Formula & Space group & Case & Functional & Remark & Ru–Si interatomic distance (4 closest Si neighbours) [Å] & Radial force constant k$_r$ between Ru and each of its 4 nearest Si neighbours [eV/Å²] \\
\hline
3C-silicon carbide & F-43m, #216 & Ru atom occupying a C lattice site, neutral & PBEsol & from a small supercell, whose images affect the defect strongly & 2.17 & 19.1 \\